Q: What does PET-OMat-S (machine-learned potential) give for ordered PbS$_{0.25}$Se$_{0.75}$ [R-3m]?
A: The energy of formation is -0.56 eV/atom.

Q: What does PET-OMAD-S (machine-learned potential) give for Ta$_{3}$In [P6$_{3}$/mmc]?
A: The energy of formation is 0.08 eV/atom.

Q: What does AM05 give for Cd$_{7}$Se$_{2}$Te$_{5}$ [C2/m] (remark: doubtful: it includes the strain energy of another functional's geometry)?
A: The energy of formation is -0.30 eV/atom.

Q: What does r2SCAN+rVV10 give for CoNiSn4 [R-3m]?
A: The energy of formation is -0.10 eV/atom.

Q: What does PBEsol+SOC give for InAl3AsBi3 [Amm2]?
A: The energy of formation is 0.04 eV/atom.

Q: What does mBEEF give for Ti$_{3}$Ta$_{2}$NbC$_{6}$ [P-3m1] (remark: doubtful: it includes the strain energy of another functional's geometry)?
A: The energy of formation is -0.81 eV/atom.

Task: estimate the DFT (LDA) result for YRu$_{2}$Zn$_{2}$C [P4/mmm] (remark: doubtful: it includes the strain energy of another functional's geometry).
Answer: energy of formation -0.30 eV/atom

Q: What does MS-B86bl give for V$_{4}$AuSnC$_{2}$ [P-6m2]?
A: The energy of formation is -0.40 eV/atom.

Task: estimate the DFT-PBEsol result for BaLiMg$_{2}$ [P4/mmm].
Answer: energy of formation 0.14 eV/atom

Q: What does DFT (LDA) give for Ga$_{4}$AlPN$_{3}$Sb [Cm] (remark: doubtful: it includes the strain energy of another functional's geometry)?
A: The energy of formation is -0.38 eV/atom.

Q: What does r2SCAN+rVV10 give for ordered Hf$_{0.5}$Ti$_{0.5}$Te$_{2}$ [P2/m]?
A: The energy of formation is -0.90 eV/atom.

Q: What does r2SCAN+D4 give for RbAgH$_{2}$I$_{4}$ [I222]?
A: The energy of formation is -0.67 eV/atom.

Q: What does r2SCAN+rVV10 give for SnB$_{2}$ZrS$_{3}$O$_{3}$ [P1]?
A: The energy of formation is -1.78 eV/atom.

Task: estimate the PET-OMat-S+D3(BJ) (machine-learned potential) result for chalcopyrite LiGaSe$_{2}$.
Answer: energy of formation -0.91 eV/atom

Q: What does vdW-DF2 give for SiPtO4 [I41md] (remark: doubtful: it includes the strain energy of another functional's geometry)?
A: The energy of formation is -1.59 eV/atom.

Q: What does DFT-PBEsol give for Mo$_{3}$Ni$_{2}$ [C2/m]?
A: The energy of formation is -0.03 eV/atom.

Task: estimate the PET-OMAD-S (machine-learned potential) result for Ti$_{2}$Zr$_{4}$B$_{3}$C [C2].
Answer: energy of formation -0.44 eV/atom

Q: What does DFT-PBEsol give for Cu2Sc2SeSTe2 [C2]?
A: The energy of formation is -0.91 eV/atom.

Q: What does DFT-PBEsol give for ordered Sn$_{0.25}$Si$_{0.75}$S$_{2}$ [P-4]?
A: The energy of formation is -0.58 eV/atom.

Q: What does DFT-HSE06 give for Zr$_{4}$CO [P2/m]?
A: The energy of formation is -1.29 eV/atom.

Q: What does DFT-r2SCAN give for ScTaP [P4/nmm]?
A: The energy of formation is -1.02 eV/atom.

Task: estimate the DFT-PBEsol result for Ba2AlAu [Amm2].
Answer: energy of formation -0.43 eV/atom

Q: What does DFT-HSE06 give for TiAl$_{4}$ [I4/m]?
A: The energy of formation is -0.23 eV/atom.

Q: What does DFT-PBEsol give for ordered Ba$_{0.5}$Sr$_{0.25}$Ca$_{0.25}$Te [P2/m]?
A: The energy of formation is -1.73 eV/atom.